thermal ALD of iridium on Ir(111) with Ir(N,N'-dimethylacetamidinate)(CO)2 followed by CH3CH2OH, doses: 10 Pa for 2 s then 100 Pa for 10 s, with 5 s purges, Me-amd: N,N'-dimethylacetamidinate
functional: a mean-field microkinetic model on RPBE//rev-vdW-DF2 (worse than guessing on published processes)
remark: this model missed its lab check; the model has no sink for the precursor's carbon, so any that stays limits growth; unlimited, CVD-like growth from an endless supply of gas, with solid C favoured
net number of Ir atoms deposited per unit area per cycle at 300 °C: 0.19 atoms/nm²

IrCl(CO)3–purge–Si3H8–purge sequence for thermal ALD of IrSi on the Si-terminated IrSi(011) substrate (lattice constants b < a < c), doses: 10 Pa for 2 s then 100 Pa for 10 s, with 5 s purges
functional: a mean-field microkinetic model on RPBE//rev-vdW-DF2 (worse than guessing on published processes)
remark: this model missed its lab check; growth from the precursor alone may be false; the model has no sink for the precursor's carbon, so any that stays limits growth; some by-products' volatility is assumed; no growth of IrSi, with solid C favoured; that may be false, as this functional puts deposition too far uphill
net number of Ir atoms deposited per unit area per cycle at 100 °C: 0.00 atoms/nm²
net number of Si atoms deposited per unit area per cycle at 100 °C: 0.00 atoms/nm²